DFT results

Ge3C2 in Cm, no. 8, -0.75% biaxial strain in the (001) plane by GFN1-xTB (tight binding) (remark: doubtful: it relaxed to a cell whose proportions differ from the given one's by over 8%) => electronic DOS in a window of about ±0.2 eV centered on the Fermi energy 0.139 states/eV per atom, strain energy per atom 0.665 meV atom⁻¹, avg. in-plane stress (+ = tension) -1.024 GPa
K2HgAs in P6_3/mmc, no. 194, +2% biaxial strain in the (10-10) plane, other dimensions held by PBE => electronic DOS in a window of about ±0.2 eV centered on the Fermi energy 0.456 states/eV per atom
IrOTe in P3m1, no. 156 by LDA (VWN) => electronic DOS in a window of about ±0.2 eV centered on the Fermi energy 1.077 states/eV per atom, mean Fermi speed 2.274 10⁵ m/s
EuPdCdCu in F-43m, no. 216 by PBEsol => electronic DOS in a window of about ±0.2 eV centered on the Fermi energy 1.263 states/eV per atom, mean Fermi speed 2.446 10⁵ m/s, spin polarisation of the electronic states near the Fermi level 70.28 %, largest on-site spin moment 6.441 μ_B